First-principles data

When Ca2AsF (Pmmn) is calculated with r2SCAN meta-GGA, the cell volume per atom is 22 Å³/atom. We ran r2SCAN meta-GGA on CaMgAlF7 (Imma) and found that its cell volume per atom is 12 Å³/atom. We ran r2SCAN meta-GGA on Rb4Au5 (C2/m) and found that its cell volume per atom is 33 Å³/atom. When Cs3RbSn (R-3m) is calculated with r2SCAN meta-GGA, the cell volume per atom is 79 Å³/atom.